Simulation summary

| Formula | Symmetry | Case | Functional | Largest local magnetic moment (spin contribution) [μ_B] |
|---|---|---|---|---|
| orthorhombic CuMoO4 | Cmcm | +0.8% [100] uniaxial strain | HLE16 | 0.495 |